DFT results

We ran DFT (r2SCAN) on LuLi3S3 in R-3, #148 and found that its electric field gradient Vzz at Li is -0.039 ×10²¹ V/m², its asymmetry parameter η of the Li EFG tensor is 0.54, its magnitude of e²qQ/h at the Li site is 0.038 MHz, its highest NQR transition frequency for Li is 0.020 MHz, its electric field gradient Vzz at Lu is -1.53 ×10²¹ V/m² and its asymmetry parameter η of the Lu EFG tensor is 0.00. When CrCePO in P4/nmm, #129 is calculated with DFT (r2SCAN), the electric field gradient Vzz at Cr is 3.19 ×10²¹ V/m², the asymmetry parameter η of the Cr EFG tensor is 0.20, the magnitude of e²qQ/h at the Cr site is 11.6 MHz, the highest NQR transition frequency for Cr is 5.82 MHz, the electric field gradient Vzz at P is -0.99 ×10²¹ V/m² and the asymmetry parameter η of the P EFG tensor is 0.72.